Simulation summary

We ran DFT (r2SCAN) on Pt4AlTlP3I3 (P3m1) (remark: doubtful: it includes the strain energy of another functional's geometry) and found that its ΔE<sub>mix</sub> vs. P3m1 Pt<sub>4</sub>Tl<sub>2</sub>P<sub>3</sub>I<sub>3</sub> and P3m1 Pt<sub>4</sub>Al<sub>2</sub>P<sub>3</sub>I<sub>3</sub> is 40.08 meV/atom.